Calculated properties

P-doped silica glass (PSG, atomic P/Si = 1/8, Si32P4O74 supercell), reaction P-O + CH3OH → P-OCH3 + H-O of one molecule with one P-O bond, at one 1.59 Å bond picked for a low product, with the attacked P bonded to 4 O, and the leaving O to 2 P at an angle of 132° to the bond by PBE0-D3(BJ) on r²SCAN+rVV10 geometries (remark: the glass is a bond-switching model; the highest of 2 saddles; the H passes by way of another atom; a higher saddle may lie on the way) → calculated HOMO–LUMO gap of the transition-state cell at Γ 7.26 eV
La2Hf2O7 (amorphous), reaction La-O + HF → La-F + H-O of one molecule with one La-O bond, at one 2.43 Å bond picked for a low transition state, with the attacked La bonded to 5 O, and the leaving O to 1 Hf and 2 La at angles of 118° and 129° to the bond by PBE0-D3(BJ) on r²SCAN+rVV10 geometries (remark: a learned potential made the glass; the molecule falls apart with no barrier; the attacked bond doesn't fully break) → calculated band gap Eg of the simulation cell (Γ point, product) 6.24 eV
GeSe2 (amorphous), reaction Ge-Se + H2O → Ge-OH + H-Se of one molecule with one Ge-Se bond, at one 2.4 Å bond picked as typical, with the attacked Ge bonded to 4 Se, and the leaving Se to 2 Ge at an angle of 101° to the bond by PBE0-D3(BJ) on r²SCAN+rVV10 geometries (remark: a learned potential made the glass; the highest of 2 saddles) → calculated HOMO–LUMO gap of the transition-state cell at Γ 2.19 eV
LaAlO3 (amorphous), reaction La-O + HCl → La-Cl + H-O of one molecule with one La-O bond, at one 2.7 Å bond picked as typical, with the attacked La bonded to 7 O, and the leaving O to 2 Al and 2 La at angles of 77°, 92° and 134° to the bond by r²SCAN+rVV10 (remark: a learned potential made the glass; the molecule falls apart with no barrier; the attacked bond doesn't fully break) → calculated band gap Eg of the simulation cell (Γ point, product) 4.08 eV
GeS2 (amorphous), reaction Ge-S + HCl → Ge-Cl + H-S of one molecule with one Ge-S bond, at one 2.15 Å bond picked for a low transition state, with the attacked Ge bonded to 3 S, and the leaving S to 2 Ge at an angle of 105° to the bond by PBE0-D3(BJ) on r²SCAN+rVV10 geometries (remark: a learned potential made the glass) → calculated electronic gap of the cell at k = 0 before the gas molecule enters 2.79 eV
hydrogenated amorphous silicon carbon nitride (SiCN:H) with 21 at.% H (model composition Si46N32C26H28), reaction Si-N + H2 → Si-H + H-N of one molecule with one Si-N bond, at one 1.74 Å bond picked as typical, with the attacked Si bonded to 2 N and 2 C, and the leaving N to 3 Si at angles of 90° and 129° to the bond by PBE0-D3(BJ) on r²SCAN+rVV10 geometries (remark: the glass is a bond-switching model; this glass's gap and easiest reactions may be those of defects) → calculated electronic gap of the cell at k = 0 before the gas molecule enters 3.19 eV, calculated Eg(Γ) of the cell in the reactant complex 3.25 eV
porous methylated silica glass (SiCOH) containing two CH3 groups per three Si (modeled by Si27C18O45H54), reaction Si-O + H2S → Si-SH + H-O of one molecule with one Si-O bond, at one 1.63 Å bond picked for a low transition state, with the attacked Si bonded to 3 O and 1 C, and the leaving O to 2 Si at an angle of 144° to the bond by PBE0-D3(BJ) on r²SCAN+rVV10 geometries (remark: the glass is a bond-switching model) → calculated electronic gap of the cell at k = 0 before the gas molecule enters 7.82 eV, calculated Eg(Γ) of the cell in the reactant complex 6.36 eV, calculated HOMO–LUMO gap of the transition-state cell at Γ 6.08 eV, calculated band gap Eg of the simulation cell (Γ point, product) 7.04 eV
SnO2 (amorphous), reaction Sn-O + HBr → Sn-Br + H-O of one molecule with one Sn-O bond, at one 2.06 Å bond picked as typical, with the attacked Sn bonded to 5 O, and the leaving O to 3 Sn at angles of 119° and 131° to the bond by PBE0-D3(BJ) on r²SCAN+rVV10 geometries (remark: a learned potential made the glass) → calculated electronic gap of the cell at k = 0 before the gas molecule enters 3.02 eV
SiOₓ (amorphous, x = 1.75, cell formula Si40O70), reaction Si-Si + NH3 → Si-NH2 + H-Si of one molecule with one Si-Si bond, at one 2.37 Å bond picked for a low transition state, with the attacked Si bonded to 2 O and 2 Si, and the leaving Si to 3 O and 1 Si at angles of 103°, 112° and 117° to the bond by PBE0-D3(BJ) on r²SCAN+rVV10 geometries (remark: the glass is a bond-switching model) → calculated electronic gap of the cell at k = 0 before the gas molecule enters 6.37 eV, calculated Eg(Γ) of the cell in the reactant complex 6.68 eV, calculated HOMO–LUMO gap of the transition-state cell at Γ 5.95 eV, calculated band gap Eg of the simulation cell (Γ point, product) 7.36 eV
Al3O3N (amorphous), reaction Al-O + NH3 → Al-NH2 + H-O of one molecule with one Al-O bond, at one 1.77 Å bond picked as typical, with the attacked Al bonded to 3 O and 1 N, and the leaving O to 3 Al at angles of 112° and 114° to the bond by PBE0-D3(BJ) on r²SCAN+rVV10 geometries (remark: a learned potential made the glass) → calculated electronic gap of the cell at k = 0 before the gas molecule enters 5.61 eV, calculated Eg(Γ) of the cell in the reactant complex 5.69 eV
a-Si:H (10% H, H12Si108 cell), reaction Si-H + NH3 → Si-NH2 + H2 of one molecule with one Si-H bond, at one 1.5 Å bond picked as typical, with the attacked Si bonded to H at 1.50, Si at 2.35, Si at 2.36 and Si at 2.36 Å, and the leaving H to 1 Si by PBE0-D3(BJ) on r²SCAN+rVV10 geometries (remark: a learned potential made the glass) → calculated electronic gap of the cell at k = 0 before the gas molecule enters 2.44 eV, calculated Eg(Γ) of the cell in the reactant complex 2.33 eV, calculated band gap Eg of the simulation cell (Γ point, product) 2.42 eV
MgSiO3 (amorphous), reaction Mg-O + NH3 → Mg-NH2 + H-O of one molecule with one Mg-O bond, at one 1.88 Å bond picked for a low product, with the attacked Mg bonded to 4 O, and the leaving O to 1 Si and 2 Mg at angles of 118° and 119° to the bond by PBE0-D3(BJ) on r²SCAN+rVV10 geometries (remark: a learned potential made the glass; the attacked bond doesn't fully break) → calculated HOMO–LUMO gap of the transition-state cell at Γ 6.39 eV, calculated band gap Eg of the simulation cell (Γ point, product) 5.96 eV